Ni7CoSi8 (P-1), S at an interstitial site; r2SCAN meta-GGA (remark: with one Si atom pushed out of its site); volume that one added S atom takes up: 20.0 Å³
wurtz-kesterite copper zinc silicon sulfide (010) surface; HSE06, as a correction to r2SCAN+rVV10; ionisation energy by HSE06: 6.08 eV; electron affinity by HSE06: 2.97 eV
Bi2PdLa (P4/nmm), neutral vacancy on the La sublattice, lanthanum-rich environment; r2SCAN+rVV10; formation energy: 3.90 eV
thallium hexafluorogermanate (P-3m1); r2SCAN meta-GGA; shear modulus: 10 GPa; Young's modulus: 28 GPa
CaWO4 (I41/a); r2SCAN meta-GGA; electronic permittivity by r2SCAN: 3.62 [lab value: electronic permittivity = 3.5 (single crystal, along c)]
BeGeN2 (Pna21); r2SCAN meta-GGA; density: 4.96 g/cm³; energy above competing phases: -161 meV/atom; cohesive energy: 5.08 eV/atom
ordered Sb2Te1.5Se1.5 (R3m); HSE06 hybrid DFT; computed band gap: 0.35 eV [lab value: Sb2Te1.5Se1.5 (alloy): optical gap = 0.09 eV (optical properties)]
AgTaN2 (I-42d); r2SCAN meta-GGA; volume: 14.9 Å³ per atom
InKSb4 (Pnma); r2SCAN+rVV10; density: 5.10 g/cm³; energy above competing phases: -6 meV/atom; cohesive energy: 2.75 eV/atom
Zr2Sc6N (24-1) surface (C2/c); r2SCAN meta-GGA; surface energy: 1.40 J/m²
Ag2GaTe3 (Cc); r2SCAN meta-GGA; shear modulus: 10 GPa; Young's modulus: 28 GPa
FeZr6Te2 (P-62m); r2SCAN meta-GGA (remark: the magnetic order is undecided); largest atomic moment: 1.82 μB; magnetisation: 0.08 T; size of the spin polarisation at Fermi level: 3 %
TiErSb (001) surface (I4/mmm); r2SCAN meta-GGA; work function: 2.54 eV
RhTaGe (210) surface (Pnma); r2SCAN meta-GGA; surface energy: 1.98 J/m²
Ti2La3N6 (I4/mmm); r2SCAN meta-GGA; formation energy: -1.63 eV per atom
rhombohedral praseodymium aluminate; r2SCAN+rVV10; bulk modulus: 211 GPa